Q: What does r2SCAN+rVV10 give for orthorhombic RbPbAuS2 (Cmme, no. 67)?
A: The electron density of states mass is 0.43 m_e, the effective density of conduction states at 300 K is 7.2e+18 per cm³, the distance to the next conduction band is 0.78 eV, the hole mass is 1.2 m_e, the hole density of states mass is 1.3 m_e and the effective density of valence states at 300 K is 3.8e+19 per cm³.

Task: estimate the DFT (r2SCAN) result for triclinic KTaSiS5 (P-1, no. 2).
Answer: electron density of states mass 1.5 m_e, effective density of conduction states at 300 K 4.5e+19 per cm³, distance to the next conduction band 0.89 eV, hole mass 1.2 m_e, hole density of states mass 3.4 m_e and effective density of valence states at 300 K 1.6e+20 per cm³